DFT results

Bi4SnTe4 (C2/m, no. 12) by DFT-r2SCAN → mean Bi-site bond distance (CN = 6) 3.184 angstrom
BaSrLaBiO6 (Cm) by DFT-HSE06 → mean Bi-site bond distance (CN = 6) 2.101 angstrom